When CsKAgSbCl6 [F-43m] is calculated with DFT (PBEsol), the directionally averaged hole effective mass (harmonic mean) is 0.412 m0. We ran DFT (PBEsol) on a Nb-on-Ti substitution (3-fold site) in titanium aluminum carbide 312 (Ti3AlC2) [P63/mmc] (5.56% Nb) and found that its density of states within about 0.4 eV of the Fermi energy is 0.327 states/eV per atom. When a Mg-on-Zn substitution (site 3 of 3) in CoZn3O4 [Pm] (1 in 12) is calculated with HSE06 hybrid DFT, the M_tot per cell is 0.000 μ_B and the largest atomic spin magnetic moment is 2.459 μ_B. We ran PBE+D3(BJ) on a sheet of ZrGeTe4 [Cmc21] (2 layers) and found that its IP is 4.61 eV.